Computed values

At the MACE-MPA-0 (machine-learned potential) level, Ti4IrAg (space group P4/mmm) shows a mean atomic volume of 16.4 A^3/atom.